Computed values

InCu<sub>2</sub>ScO<sub>4</sub> (space group P312, trigonal) / PW91 / electron band mass 0.62 m₀
Cd2Bi2S4IBr (space group Cm), +1.2% biaxial strain in the (001) plane / r²SCAN / electron band mass 0.35 m₀
CdInGaSe4 (space group I-4), -3% biaxial strain in the (110) plane / r²SCAN / electron band mass 0.15 m₀
HfSiN<sub>2</sub>O (space group Cc, monoclinic) / revPBE / electron band mass 2.38 m₀
ordered Sn<sub>0.5</sub>Si<sub>0.5</sub>O<sub>2</sub> (space group Pc, monoclinic), (001) plane strained biaxially by -1% / DFT-LDA / electron band mass 0.57 m₀
ordered In<sub>0.8</sub>Ga<sub>0.2</sub>P (space group Imm2, orthorhombic), uniaxial strain ∥ [001]: -1.2% / GGA-PBEsol / electron band mass 0.06 m₀
BaPbTi2O6 (space group P4/mmm), on the lattice of SrPbTi2O6 / rSCAN (remark: doubtful) / electron band mass 0.66 m₀
SrH<sub>4</sub>O<sub>3</sub> (space group Pmc2<sub>1</sub>, orthorhombic), +1.6% (100) biaxial strain, out-of-plane dimension fixed / PBE+D3(BJ) / electron band mass 0.48 m₀